Calculated properties

Crystal, Symmetry, Method, Result
ordered Cd0.8Hg0.2Se0.2Te0.8, #44, PET-OMAD-S (machine-learned potential), polycrystalline shear modulus in the Voigt-Reuss-Hill approximation 13.48 GPa; Young's modulus (Voigt–Reuss–Hill average) 36.47 GPa; ν_H 0.353; aggregate compressional wave velocity V_P 3.086 km s⁻¹; transverse acoustic velocity v_T in polycrystalline form 1.472 km s⁻¹; Debye characteristic temperature from elastic data 153.5 K
IO6RhSr, #149, MACE-MPA-0+D3(BJ) (machine-learned potential), polycrystalline shear modulus in the Voigt-Reuss-Hill approximation 37.43 GPa; Young's modulus (Voigt–Reuss–Hill average) 97.70 GPa; stiffness matrix element C11 166.9 GPa; stiffness matrix element C12 74.16 GPa; stiffness matrix element C13 49.03 GPa; stiffness matrix element C33 104.2 GPa